Relaxed structures from a DFT study of the reaction WCl6* → WCl5* + Cl* on Si-terminated tetragonal WSi2(112) precovered with 3.2 N(CH3)2 per nm²

They can include metastable forms and reference structures, such as a clean host or a free molecule. Learned potentials proposed many of the starting structures, and made any amorphous part.

A slab (C8H24N4Si60W24), relaxed in rev-vdW-DF2 with the first 48 atoms held:
120
Lattice="12.8777 0 0 -3.2607 9.6582 0 0 0 27.5" pbc="T T F"
Si 3.079 3.092 6
Si 9.518 3.092 6
Si -0.154 6.311 6
Si 6.285 6.311 6
Si 3.051 9.531 6
Si 9.49 9.531 6
Si 5.51 2.3 6.67
Si 11.949 2.3 6.67
Si 2.276 5.519 6.67
Si 8.715 5.519 6.67
Si -0.957 8.739 6.67
Si 5.482 8.739 6.67
W 1.479 1.485 7.322
W 7.918 1.485 7.322
W 4.685 4.705 7.322
W 11.124 4.705 7.322
W 1.451 7.924 7.322
W 7.89 7.924 7.322
Si 3.887 0.671 7.973
Si 10.326 0.671 7.973
Si 0.654 3.89 7.973
Si 7.093 3.89 7.973
Si 3.86 7.109 7.973
Si 10.299 7.109 7.973
Si 3.085 3.098 8.643
Si 9.524 3.098 8.643
Si -0.148 6.317 8.643
Si 6.29 6.317 8.643
Si 3.057 9.537 8.643
Si 9.496 9.537 8.643
W 5.493 2.283 9.294
W 11.932 2.283 9.294
W 2.26 5.503 9.294
W 8.699 5.503 9.294
W -0.973 8.722 9.294
W 5.465 8.722 9.294
Si 1.462 1.468 9.946
Si 7.901 1.468 9.946
Si 4.668 4.688 9.946
Si 11.107 4.688 9.946
Si 1.435 7.907 9.946
Si 7.874 7.907 9.946
Si 3.893 0.676 10.616
Si 10.332 0.676 10.616
Si 0.66 3.896 10.616
Si 7.099 3.896 10.616
Si 3.866 7.115 10.616
Si 10.304 7.115 10.616
W 3.084 3.092 11.251
W 9.519 3.094 11.269
W -0.149 6.314 11.257
W 6.288 6.311 11.258
W 3.054 9.533 11.258
W 9.488 9.536 11.265
Si 5.513 2.298 11.876
Si 11.944 2.302 11.887
Si 2.273 5.522 11.876
Si 8.708 5.527 11.891
Si -0.957 8.738 11.879
Si 5.483 8.746 11.875
Si 1.465 1.448 12.78
Si 7.899 1.46 12.77
Si 4.656 4.681 12.762
Si 11.116 4.671 12.781
Si 1.433 7.892 12.798
Si 7.879 7.886 12.787
W 3.912 0.691 13.165
W 10.353 0.702 13.174
W 0.686 3.905 13.154
W 7.114 3.917 13.162
W 3.883 7.13 13.155
W 10.328 7.13 13.159
Si 3.058 3.05 13.843
Si 9.519 3.051 13.873
Si -0.162 6.239 13.86
Si 6.271 6.244 13.875
Si 3.043 9.49 13.867
Si 9.496 9.477 13.868
Si 5.643 8.667 14.348
Si 5.566 2.322 14.354
Si -0.673 2.214 14.526
Si 8.969 5.422 14.521
Si 2.454 5.454 14.509
Si -0.758 8.652 14.517
N 2.563 5.408 16.246
N 12.037 2.253 16.259
N 8.706 5.479 16.251
H 9.002 7.564 16.313
N -0.686 8.615 16.252
H 3.382 0.896 16.36
H -0.365 4.304 16.356
H 3.155 7.427 16.358
H 11.461 0.237 16.478
H 1.959 3.398 16.482
H 8.263 3.431 16.507
H -1.514 6.686 16.465
C -0.894 3.539 16.944
C 8.478 6.775 16.873
H 7.396 7.029 16.895
C 3.114 0.063 17.024
C 11.4 1.191 17.019
C 2.46 4.199 17.045
C 8.041 4.404 16.968
H 6.937 4.529 16.971
C 3.104 6.532 16.994
H 10.939 3.881 17.086
C -1.02 7.461 17.068
H 10.326 1.403 17.205
H 3.463 3.836 17.352
H 4.126 6.319 17.37
H -0.109 7.022 17.523
H 0.761 9.416 17.582
H 2.369 0.426 17.76
H -0.418 3.465 17.938
H 2.464 6.757 17.868
H 8.847 6.775 17.915
H -1.704 7.746 17.888
H 11.9 1.073 17.999
H 1.876 4.389 17.964
H 8.387 4.381 18.017
